DFT results

## trigonal Al3Ni2 in P-3m1, Ti diffusion by exchange with a vacancy, substituting for Ni, as a complex with a vacant Ni site
r²SCAN results
Bader charge of Ti (in the lowest state): 1.06 e
magnetic moment of Ti (in the lowest state): 0 μB
relaxation volume (in the lowest state): 4.9 Å³
shortest Ti-Al distance (in the lowest state): 2.58 Å
shortest Ti-Ni distance (in the lowest state): 2.78 Å

## clean rutile-TiO2(110) slab, surface Ti atom (bonded to 5 O, and to N of the adsorbate; 0.7 Å below the adsorbate-free surface's top heavy atom) beside the adsorbed product of the step SiH3(NiPr2) → SiH3* + NiPr2*, surface concentration Γ = 0.87 nm⁻²
r2SCAN on r2SCAN+rVV10 geometries results
remark: the product may have lower forms
Bader charge of Ti (ground state): 2.22 e
Bader charge of Ti (with the core hole, counting its charge): 2.00 e

## Ti on Pd's site in amorphous Pd80Si20, mean over sites
r²SCAN results
remark: a learned potential made the glass
Bader charge of Ti: 1.56 e
Bader volume of Ti: 9.5 Å³
magnetic moment of Ti: 0 μB
distance from Ti to its nearest atom: 2.54 Å

## bare C54-TiSi2(001), surface Ti atom (bonded to 8 Si, and to Cl of the adsorbate; 0.1 Å above the adsorbate-free surface's top heavy atom; one of 2 alike) beside reacted SiCl2 (split into Si (on Si and Ti) and 2 × Cl (on Ti)), coverage 0.64 per nm²
r2SCAN on r2SCAN+rVV10 geometries results
remark: the thin slab distorts; the surface is metastable, as it has a lower form; other products may be lower
Bader charge of Ti (ground state): 1.39 e
Bader charge of Ti (with the core hole, counting its charge): 0.99 e
range of the initial-state Ti 2p3/2 shifts over the like atoms (highest less lowest): 0.11 eV

## clean Ti(0001), surface Ti atom (bonded to 9 Ti, and to 3 C of the adsorbate; 0.2 Å above the adsorbate-free surface's top heavy atom) beside reacted acetylacetone (enol) (split into C5H7O (on Ti), O (on Ti) and H (on Ti)), surface concentration Γ = 0.84 nm⁻²
r2SCAN on r2SCAN+rVV10 geometries results
remark: other products may be lower
Bader charge of Ti (ground state): 0.73 e
Bader charge of Ti (with the core hole, counting its charge): 0.08 e

## amorphous HfSiO4 with one added Ti atom, charge +1 e, most stable site in each amorphous cell, cell-averaged
r²SCAN results
remark: a learned potential made the glass; charge or spin leaves the guest in some cells
Bader charge of Ti: 1.62 e
net spin moment: 1 μB

## NH/TiN(111) (1 ML, bulk-continuation N sites), Ti atom (in Cl2Ti; bonded to 2 Cl, and to 3 N of the surface) of the adsorbed product of the step N-TiCl3* + H → N-TiCl2* + HCl (earlier: TiCl4 binds at N-H and loses Cl as HCl), surface concentration Γ = 1.08 nm⁻²
r2SCAN on r2SCAN+rVV10 geometries results
remark: an idealized termination; the product may have lower forms
Bader charge of Ti (ground state): 1.96 e
Bader charge of Ti (with the core hole, counting its charge): 1.61 e
adsorbate's gain of Bader electrons with the core hole (which overstates the charge transfer): 1.27

## a-HfO2 (6.7 F/nm²), Ti atom (bonded to 4 Cl, and to O and F of the surface) of intact adsorbed TiCl4, surface concentration Γ = 0.84 nm⁻²
r2SCAN on r2SCAN+rVV10 geometries results
remark: one small patch, and a learned potential made the glass; the surface is metastable, as it has a lower form; a bond of the surface opens
Bader charge of Ti (ground state): 2.10 e

## Al2O3 (amorphous) contacted on both sides by TiN(001), Ti atom (bonded to 5 N at 2.02 to 2.21 Å; 2.2 Å from the defect's centre; in the electrode's outer plane) at an O vacancy (2.2 Å into the amorphous Al2O3 from the electrode's outer plane) in a stack
r²SCAN results
remark: one small model of the interface; the stack has a lower, rebuilt form
Bader charge of Ti (ground state): 1.79 e

## cubic Pt in Fm-3m, titanium on a platinum site at a coherent twin boundary (CTB) on (111)
r²SCAN results
Bader charge of Ti (on the site nearest the fault plane): 1.71 e
distance from Ti to its nearest atom (on the site nearest the fault plane): 2.739 Å
Bader charge of Ti (far from the fault): 1.71 e
distance from Ti to its nearest atom (far from the fault): 2.732 Å
relaxation volume (far from the fault): -0.9 Å³

## interstitial Ti atom in OSG (SiCOH) with two methyl groups per three Si atoms, charge state +1, averaged over cells
r²SCAN results
remark: the glass is a bond-switching model; an electronic state is unsure
Bader charge of Ti (at the transition state of migration): 1.52 e
net spin moment (at the transition state of migration): 1.5 μB
distance from Ti to its nearest atom (at the transition state of migration): 1.99 Å
strain energy of the glass (at the transition state of migration): 5.97 eV

## bare α-Al2O3(0001), Ti atom (bonded to 4 I, and to 3 O of the surface) of intact adsorbed TiI4, coverage 0.73 per nm²
r2SCAN on r2SCAN+rVV10 geometries results
remark: partly dissociated, with a bond stretched by over 18%; at best metastable, as a reacted form is lower; less sure, as electrons probably drifted into a level that the hole pulls down
Bader charge of Ti (with the core hole, counting its charge): 1.62 e
adsorbate's gain of Bader electrons with the core hole (which overstates the charge transfer): 0.47

## hexagonal NbSi2 in P6222, Ti substituting for Nb (Ti_Nb)
r²SCAN results
Bader charge of Ti: 1.27 e
magnetic moment of Ti: 0 μB
relaxation volume: -1.6 Å³
shortest Ti-Si distance: 2.58 Å
shortest Ti-Nb distance: 3.24 Å

## a-SiO2 between two Ru(0001) contacts (1.1 extra O/nm²), added Ti atom (bonded to 4 O at 1.77 to 1.89 Å; 2.6 Å into the amorphous SiO2 from the electrode's outer plane) at Ti on Si's site (2.6 Å into the amorphous SiO2 from the electrode's outer plane) in a stack
r²SCAN results
remark: one small model of the interface
Bader charge of Ti (ground state): 2.24 e
gain of electrons on the atom with a core hole (in the bands within about 1 eV of the Fermi level): 0.66

## Ir(111) surface with a 1/4 ML (2×2) oxygen overlayer in fcc hollow sites, Ti atom (in Br3Ti; bonded to 3 Br, and to 2 O of the surface) of reacted TiBr4 (split into Br3Ti (on Ir and O) and Br (on Ir)), surface concentration Γ = 0.98 nm⁻²
r2SCAN on r2SCAN+rVV10 geometries results
remark: other products may be lower
Bader charge of Ti (ground state): 1.96 e
Bader charge of Ti (with the core hole, counting its charge): 1.64 e
adsorbate's gain of Bader electrons with the core hole (which overstates the charge transfer): 1.16

## ordered Hf0.5Zr0.5O2 in Pc, Ti-H pair (Ti_Hf–H_i), polar orthorhombic phase, Hf and Zr in alternate (001) planes, charge +1, atom: Ti with 7 O at 1.97 to 2.23 Å and 1 H at 2.34 Å, part of the defect
r²SCAN results
Bader charge of Ti (ground state): 2.33 e

## interstitial Ti impurity in hydrogenated silicon nitride dielectric (amorphous SiN:H, [H] = 20 at.%), charge +3 e, most stable site in each amorphous cell, cell-averaged
r²SCAN results
remark: the glass is a bond-switching model
Bader charge of Ti: 1.85 e
net spin moment: 1 μB

## a-Al2O3 between two Mo(110) contacts (6.2 extra O/nm²), added Ti atom (bonded to 4 O at 1.87 to 2.00 Å and 2 Mo at 3.02 to 3.37 Å; 2.3 Å into the amorphous Al2O3 from the electrode's outer plane) at Ti on Al's site (2.3 Å into the amorphous Al2O3 from the electrode's outer plane) in a stack
r²SCAN results
remark: one small model of the interface; the stack has a lower, rebuilt form; includes a wider rearrangement of the stack; atoms move off their sites
Bader charge of Ti (ground state): 1.94 e
gain of electrons on the atom with a core hole (in the bands within about 1 eV of the Fermi level): 1.18